CaSnO3 (space group C2/c) by r2SCAN shifted to the HSE06 gap → threshold energy for direct absorption of 1 per micrometer 4.22 eV, calculated absorption onset energy minus bandgap 0.22 eV, threshold energy for direct absorption of 10 per micrometer 4.89 eV, optical absorption coefficient for vertical transitions at a wavelength of 589 nm 0.00 per μm, ideal solar cell efficiency for a 0.5 μm thick absorber with direct absorption only 0.0 %
LaTiO2N (space group P1) by r²SCAN → calculated direct band gap 0.69 eV
ordered RbBr0.2Cl0.8 (space group C2/m) by r2SCAN+rVV10 → K0 18 GPa
BaCuP2O7 (space group P-1) by r²SCAN → K/μ 1.98, speed of longitudinal sound waves 5.00 km/s, shear wave velocity 2.75 km/s, mean sound speed 3.06 km/s, θD 388 K, theoretical minimum κL 1.1 W/m-K
Cr2CoPd9 (space group P4/mmm) by r²SCAN → magnetic moment per atom 0.00 μB/atom
Ba6Au3O (space group Cmc2_1) by r²SCAN → Drude plasma energy ħΩ_p 1.35 eV, r.m.s. Fermi speed 1.82 ×10⁵ m/s, electrical resistivity times electron MFP 52.8 ×10⁻¹⁶ Ω m², min. plasma freq. 1.09 eV, maximum plasma energy ħω_p 1.55 eV, ρλ product along the best axis 42.8 ×10⁻¹⁶ Ω m²
HfRhSi (space group Pnma) by r²SCAN → E_f -1.12 eV per atom
C14H10ClNO2 (space group Cc) by r2SCAN+rVV10 → electron effective mass m* 16.00 mₑ